{"compound": "a free-standing (011) film of 8 cation layers cut from polar orthorhombic (Pca21) HfO2", "system": "polar axis c, at +1.5% biaxial strain, bare", "method": "PBEsol on r2SCAN+rVV10 geometries", "remark": "not checked against measurements", "bulk energy change from the unstrained monoclinic (P21/c) phase to the parent crystal at the slab's strain [meV per cation]": 76.9}
{"compound": "polar orthorhombic HfO2 (space group 29) with cation-site Sr at 9.38% and compensating O vacancies on 4.69% of the O sublattice", "system": "unstressed, one Hf29Sr3O61 special quasi-random structure, single-domain, long axis labelled 1, positive 3 along the polarization relative to the fluorite parent phase", "method": "HSE06", "remark": "not checked against measurements; the polar phase is strongly distorted; uncertain, as one strain is very soft; functionals disagree widely", "piezoelectric strain coefficient d33 [pm/V]": -308.9}
{"compound": "near-interface Hf interstitial in the m-HfO2(001)/a-SiO2 stack", "system": "on the a-SiO2 side, 1.1 Å from interface 2, bonds to O: 5 at charge +4, 6 at charge -2", "method": "HSE06", "remark": "one site in one model; includes a wider rearrangement of the stack; the defect moves or rebonds away from this site; this method missed its lab check", "spacing of the (q/q−1) and (q+1/q) charge transition levels, U_eff = ε(q/q−1) − ε(q+1/q), at q = +2 [eV]": 2.15, "spacing of the (q/q−1) and (q+1/q) charge transition levels, U_eff = ε(q/q−1) − ε(q+1/q), at q = +1 [eV]": -0.98, "spacing of the (q/q−1) and (q+1/q) charge transition levels, U_eff = ε(q/q−1) − ε(q+1/q), at q = 0 [eV]": 2.14, "spacing of the (q/q−1) and (q+1/q) charge transition levels, U_eff = ε(q/q−1) − ε(q+1/q), at q = -1 [eV]": -0.29}
{"compound": "Ru(0001) (clean surface)", "system": "reaction C7H5O* + H2O → benzaldehyde + OH* at a full inhibitor layer of benzaldehyde (bound by benzaldehyde → C7H5O* + ½ H2; 2.5 per nm²), slab cell with a surface area of 1.57 nm²", "method": "rev-vdW-DF2//r2SCAN+rVV10", "remark": "r2SCAN+rVV10 missed its lab check on layers' densities and losses; includes a rearrangement of the surface", "E_TS − E_IS, with the adsorbed state as initial state (IS) [eV]": 1.23}
{"compound": "fluorine substituting for oxygen in amorphous indium gallium zinc oxide (In:Ga:Zn = 1:3:6)", "system": "at an O site originally bonded to In at 2.12 Å, Zn at 2.15 Å, In at 2.29 Å, In at 2.41 Å, Fermi level at the conduction band minimum, against ½F2 and ½O2", "method": "r²SCAN", "remark": "a learned potential made the glass; not checked against measurements; one site in one model", "defect formation energy E^f[X^q] for q = +1 [eV]": -1.39, "defect formation energy E^f[X^q] for q = -1 [eV]": -0.28}
{"compound": "a-In-Zn-O (cation ratio In:Zn = 1:2)", "system": "Zn atom (bonded to 5 O; 2.82 Å from the defect) at interstitial H (charge -1; as H on metal; nearest metals Zn at 1.6 Å, In at 2.3 Å, In at 2.5 Å, Zn at 2.8 Å and In at 3.1 Å)", "method": "r²SCAN", "remark": "not checked against measurements; a learned potential made the glass; the structure isn't a minimum in HSE06; usually not the lowest form at this charge; includes a lasting rearrangement of the glass; without the cell's charged background, about 0.2 eV higher per unit of positive charge; with the core hole its sign may differ", "Zn 1s binding energy shift without final-state effects, relative to the Zn average in the defect-free film [eV]": -0.25, "Zn 1s BE shift (initial state only, same atom, defective minus pristine) [eV]": 0.09}
{"compound": "a-Al2O3 (7.2 OH/nm²)", "system": "reaction EtOH → OEt* + H* (by O-H scission; EtOH = ethanol), slab cell with a surface area of 1.11 nm²", "method": "optB88-vdW//r2SCAN+rVV10", "remark": "not checked against measurements; one patch of a glass that a learned potential made; the product is barely a minimum; the slab has a lower form", "energy of the adsorbed products relative to the separated reactants [eV]": -0.63}
{"compound": "K4P3", "space_group": "Cmcm", "system": "r2SCAN-relaxed structure, a < b < c", "method": "r2SCAN + Boltzmann transport with a constant mean free path", "remark": "this method missed its lab check; without dispersion, so weakly bound layers or chains may lie too far apart; a component's sign depends on the scattering that is assumed; so anisotropic that a polycrystal's value can lie far from the mean; numerically unsure, as it hardly conducts in one direction", "ordinary R_H at 295 K (H ∥ a, low-field limit, negative if electron-like) [×10⁻¹⁰ m³/C]": 123, "low-field ordinary Hall constant at 295 K for a field applied along the b direction (positive if hole-like) [×10⁻¹⁰ m³/C]": -1.50, "normal Hall coefficient at 295 K in a weak magnetic field parallel to c (negative for n-type conduction) [×10⁻¹⁰ m³/C]": -4.54, "low-field ordinary Hall constant at 295 K, averaged over field directions (positive if hole-like) [×10⁻¹⁰ m³/C]": 38.9}
{"compound": "gaseous AsOBr", "system": "name: bromooxoarsenic", "method": "binary-encounter-Bethe (BEB) theory on Hartree-Fock orbitals with an ωB97M-V threshold", "remark": "not checked against measurements", "total cross section for ionization by electron impact at 100 eV [Å²]": 8.06, "total cross section for ionization by electron impact at 200 eV [Å²]": 6.30, "total cross section for ionization by electron impact at 500 eV [Å²]": 3.65, "total cross section for ionization by electron impact at 1000 eV [Å²]": 2.20}
{"compound": "W(110) (clean surface)", "system": "reaction Mo(cht)(CO)3 → C10H7MoO3* + H* (by C-H scission; Mo(cht)(CO)3 = tricarbonyl(cycloheptatriene)molybdenum) at a full inhibitor layer of bis(dimethylamino)dimethylsilane (bound by SiMe2(NMe2)2 → SiC4H12N* + C2H6N*; 1.3 per nm²), slab cell with a surface area of 1.48 nm²", "method": "rev-vdW-DF2//r2SCAN+rVV10", "remark": "not checked against measurements; the inhibitors move aside, over an unknown barrier; the top may be a constrained point on the way into the layer", "apparent activation energy relative to the separated reactants [eV]": 1.05, "TS energy on the inhibited surface relative to that on the uninhibited surface, each at its best site [eV]": 6.30}
{"compound": "low-density amorphous InGaZnO4 (5.53 g/cm³)", "system": "In atom (with a share of the trapped electrons; neighbours O at 2.14, 2.21, 2.30 and 2.42 Å; nearest metal Zn at 2.61 Å; 4.13 Å from the defect) at an O vacancy holding one H (charge -1; as H on metal; the missing O was bonded to 1 Ga and 2 Zn; nearest metals Ga at 1.6 Å, Zn at 2.4 Å, Zn at 2.8 Å, Zn at 3.3 Å and Ga at 3.3 Å)", "method": "r2SCAN ΔSCF", "remark": "not checked against measurements; a learned potential made the glass; metals trap two of the electrons, and in HSE06 such forms are almost never as stable as charge +1; without the cell's charged background, about 0.2 eV higher per unit of positive charge", "In 3d binding energy relative to the average for indium in the defect-free film [eV]": 0.02}
{"compound": "Cu2O(100) with 5.6 bridging OH per nm² (a model of copper's native oxide)", "system": "reaction [C6H6N]* + MoCl5 → Cl* + [C6H6N]MoCl4 at a full inhibitor layer of aniline (bound by aniline + OH* → C6H6N* + H2O; 4.2 per nm²), 1.43 nm² cell", "method": "r2SCAN+rVV10", "remark": "not checked against measurements; a surface atom is drawn up, over an unknown barrier; other bonds change too", "reaction energy from the separated reactants to the separated products [eV]": 0.38}
{"compound": "gaseous Al(MeCp)Me", "system": "name: methyl(methylcyclopentadienyl)aluminium", "method": "binary-encounter-Bethe (BEB) theory on Hartree-Fock orbitals with an ωB97M-V threshold", "remark": "not checked against measurements", "electron-impact ionization rate constant (Maxwellian EEDF, T_e = 2 eV) [m³/s]": 1.9e-15, "electron-impact ionization rate constant (Maxwellian EEDF, T_e = 3 eV) [m³/s]": 8.8e-15, "electron-impact ionization rate constant (Maxwellian EEDF, T_e = 5 eV) [m³/s]": 3.9e-14, "electron-impact ionization rate constant (Maxwellian EEDF, T_e = 10 eV) [m³/s]": 1.6e-13}
{"compound": "Ti(CH3)2Cl2 dissociation into Ti(CH3)Cl2 and CH3 on the Al-terminated (110) surface of γ-TiAl", "method": "rev-vdW-DF2", "length of the breaking Ti-C bond in the transition state [Å]": 3.63, "TS imaginary mode frequency with a frozen slab (absolute value) [cm-1]": 75, "net QTAIM charge on the adsorbate in the transition state [e]": -1.89, "zero-point vibrational energy correction to the forward reaction barrier [eV]": -0.06}
{"compound": "wurtzite AlN with Zn on 8.33% of the cation sites and Hf on 8.33% of the cation sites", "system": "stress-free, one quasi-random Al40Zn4Hf4N48 cell, single domain", "method": "LDA", "remark": "not checked against measurements", "stiffness coefficient C11 [GPa]": 355, "stiffness coefficient C12 [GPa]": 148, "stiffness coefficient C13 [GPa]": 123, "stiffness coefficient C33 [GPa]": 311, "stiffness coefficient C44 [GPa]": 101}
{"compound": "rutile TiO2 with 1 Al for Ti and 1 F for O in 8 formula units", "system": "lowest arrangement found, (101) film clamped to the lattice of RuO2, space group P1, the ideal rutile cell's axes", "method": "PBEsol", "remark": "not checked against measurements; for one orientation of the dopants", "unit-cell edge length a [Å]": 4.605, "b lattice parameter [Å]": 4.466, "c-axis length [Å]": 2.947, "volume per f.u. [Å³]": 30.30, "largest deviation of α, β or γ from 90° [deg]": 0.9}